DFT results

crystal	space group	case	functional	d_NN(F–Mg) at q = +1 [angstrom]	d_NN(F–Mg) at q = -1 [angstrom]
Mg3CdTe4	P-43m	interstitial F, an ordered alloy	DD-RSH-CAM	1.89	2.05